Calculated properties

gaseous CF3CF=CHF, name: (Z)-1,2,3,3,3-pentafluoropropene | G0W0@ωB97X-D3(BJ)//ωB97X-D3(BJ) (remark: not checked against measurements) | electron binding energy of occupied level 11, numbered downward from the highest with degenerate levels taken together 20.8 eV | electron binding energy of occupied level 12, numbered downward from the highest with degenerate levels taken together 20.9 eV | electron binding energy of occupied level 13, numbered downward from the highest with degenerate levels taken together 22.1 eV | electron binding energy of occupied level 14, numbered downward from the highest with degenerate levels taken together 24.4 eV | electron binding energy of occupied level 15, numbered downward from the highest with degenerate levels taken together 26.8 eV | electron binding energy of occupied level 16, numbered downward from the highest with degenerate levels taken together 38.9 eV
gaseous Sb(NHMe)3, name: tris(methylamido)antimony | binary-encounter-Bethe (BEB) theory on Hartree-Fock orbitals with an ωB97M-V threshold (remark: this method missed its lab check) | peak total electron-impact ionisation cross-section 19.8 Å²
corundum (Al₂O₃), nearest-neighbor Y_{Al}–Ga_{Al} pair, charge -1, spin 1/2, about C1 symmetry, nucleus: Y with 6 O at 2.03 to 2.34 Å, part of the defect, 2.75 Å from the atom with the most spin | hybrid DFT (HSE06) (remark: this charge is never the stable one; the isotropic part lacks core polarization) | A_iso(⁸⁹Y) -18.7 MHz | anisotropic ⁸⁹Y hyperfine parameter b (A∥ = a + 2b) -1.95 MHz
O-precovered Ru(0001) (0.25 ML, hcp sites, 2×2), C atom (bonded to 3 H and N) of intact adsorbed HNEtMe, adsorbed at a surface density of 0.99 × 10¹⁴ per cm² | PBEsol ΔSCF on r2SCAN+rVV10 geometries (remark: not checked against measurements) | core-level C 1s binding-energy shift (relative to C bonded to 3 H and N in gaseous HNEtMe, after adding the adsorbate-free surface's work function) -0.67 eV
aqueous [Sb(OH)₆]⁻ + C₃H₄O₄ ⇌ [Sb(C₃H₂O₄)(OH)₄]⁻ + 2 H₂O, ligand, in any protonation state: malonate | r2SCAN-D4/SMD//B3LYP-D4 with no outer waters (remark: not checked against measurements, and ωB97M-V/SMD's mean absolute error on binding constants is 9.3 log units) | common logarithm of the reaction equilibrium constant at 25 °C 6.3
clean Al(111), ordered monolayer of the sulfonic acid C10H5F17O3S (R-SO3H → RSO3* + ½ H2, R = 1H,1H,2H,2H-perfluorodecyl), Γ = 3.63 molecules nm⁻², 1/cell | r2SCAN+rVV10 on rev-vdW-DF2 geometries (remark: not checked against measurements; a thicker slab binds a little more weakly) | reaction energy per molecule relative to the uncoated surface and gas-phase molecules (negative = favorable) -3.03 eV
freestanding Hf₀.₅Zr₀.₅O₂ membrane with (001) faces and 2 cation layers, derived from the antipolar orthorhombic Pbca polymorph, Miller indices referred to a 10.0 × 5.2 × 5.1 Å cell, alternating Hf and Zr planes, clean surface | r2SCAN+rVV10 (remark: not checked against measurements; the film left that phase as it relaxed, and what it became depends on the search) | slab energy in excess of the bulk crystal divided by the total area of both surfaces 1.539 J m⁻² | energy difference E − E_m (m: bulk monoclinic P21/c phase) 1282.9 meV per cation | size of the vacuum-level shift from one face to the other 0.00 eV
the second transition state in the aqueous oxidation of the Si-H bond of SiH(SiH3)F-H (a cluster model of silicon) by peracetic acid, 3 further explicit waters, etchant at 1 mol/L, multistep oxidation; at this point: H-O forms, Si-H breaks, O-O breaks and H transfer | ωB97M-V/SMD//B3LYP-D4 | Wiberg bond index (WBI) for the Si-H bond to the departing group 0.61 | IAO charge on the central Si atom 1.01 e | intrinsic atomic orbital (IAO) charge of the departing hydrogen -0.20 e
Lu₂Au₂In (space group P4/mbm, tetragonal) | DFT (r2SCAN) (remark: not checked against measurements; the lattice has imaginary phonons at 295 K in one or more functionals) | specific Sharvin conductance, (001) plane 0.647 ×10¹⁵ S/m² | specific Sharvin conductance, (100) plane 0.320 ×10¹⁵ S/m² | specific Sharvin conductance, (110) plane 0.307 ×10¹⁵ S/m² | specific Sharvin conductance, (101) plane 0.623 ×10¹⁵ S/m² | specific Sharvin conductance, (111) plane 0.602 ×10¹⁵ S/m² | orientation-averaged ballistic conductance per unit area 0.475 ×10¹⁵ S/m²
Rh (space group Fm-3m), cleavage through a sheet of Cu on Rh sites in the (111) plane, 4.0 Cu per nm² or 1 per 4 primitive cells of the plane, neutral cell, cut between atomic planes 2.19 Å apart, with Cu on the relaxed surface after cleaving | DFT (r2SCAN) (remark: r2SCAN probably overstates the clean faces' magnetism) | work function (of the face with Cu) 5.01 eV
amorphous InGaO_x (In/Ga = 1/2), O atom (bonded to 2 In and 2 Ga; 3.66 Å from the defect) at interstitial H (charge +1; as a hydroxyl; nearest metals Ga at 2.5 Å, Ga at 2.7 Å, Ga at 2.7 Å, In at 2.7 Å and Ga at 3.3 Å) | HSE06 on r2SCAN geometries (remark: such values missed their lab check; a learned potential made the glass) | ¹⁷O QCC (C_Q) 4.82 MHz
(0001)-oriented hexagonal La₂O₃ with a hydroxylated surface (OH coverage: 10.0 nm⁻²), band of the bend of OH bonded to three La (mixed with the bend of OH bonded to Hf and two La; the 2nd highest in wavenumber of 3 such; 2 modes per cell) at the reacting site after the step O-H* + HfCl4 → O-HfCl3* + HCl, supercell cross-section 1.2 nm² | DFT (PBEsol) (remark: not checked against measurements; one of several forms of this termination; the product may have lower forms) | IR intensity per cell from the dynamic dipole normal to the surface 2.1 km/mol
cubic Y2O3 (space group Ia-3), N on O's site next to N on O's site, charge +1, spin 1/2, about C2 symmetry, nucleus: Y with 4 O at 2.25 Å and 2 N at 2.27 Å, 2.27 Å from the atom with the most spin | r2SCAN on HSE06 geometries (remark: the isotropic part lacks core polarization) | A_iso(⁸⁹Y) 5.93 MHz | anisotropic ⁸⁹Y hyperfine parameter b (A∥ = a + 2b) -0.18 MHz
AlN(101̄0) passivated with one NH₂ group on every outermost Al and one H atom on every outermost N, band of the N-C stretch of CH2 bonded to C and N (mixed with the N-C stretch of CH3 bonded to N; 2 modes per cell) at the reacting site after the step N-H* + Hf(NEtMe)4 → N-Hf(NEtMe)3* + HNEtMe, supercell cross-section 0.9 nm² | DFT (PBEsol) (remark: not checked against measurements; the product may have lower forms) | IR intensity per cell from the dynamic dipole normal to the surface 14 km/mol
cubic BN, nearest-neighbor O_{N}–Mg_{B} pair, charge 0, atom: O with 3 B at 1.58 Å and 1 Mg at 1.81 Å, part of the defect | PBEsol ΔSCF on r2SCAN geometries (remark: such values missed their lab check) | ΔE_B(O 1s) relative to O_N (q = +1) -1.00 eV
AlSb (space group F4̄3m, cubic), fully relaxed (111)[112̄] shear deformation | DFT (r2SCAN) | deformation energy (1.4% strain in shear) 0.5 meV per atom | deformation energy (3.5% strain in shear) 2.9 meV per atom | deformation energy (7% strain in shear) 11.3 meV per atom | deformation energy (10.5% strain in shear) 24.5 meV per atom | deformation energy (14% strain in shear) 42.0 meV per atom | deformation energy (17.5% strain in shear) 63.0 meV per atom